Computed values

Q: What does GGA-PBEsol give for TiTa2Mo (space group Immm)?
A: The N(E) within ~0.2 eV of EF is 1.129 states/eV per atom, the average band velocity magnitude at EF is 4.054 10⁵ m/s, the Voigt–Reuss–Hill shear modulus is 72.49 GPa, the Hill-averaged Young's modulus is 193.2 GPa, the Poisson's ratio (Hill) is 0.332 and the longitudinal wave velocity of the polycrystalline aggregate is 4.787 km s⁻¹.

Q: What does LAK give for A15 V3Au (space group Pm-3n) (+1.5% biaxial strain in the (111) plane)?
A: The N(E) within ~0.2 eV of EF is 1.438 states/eV per atom.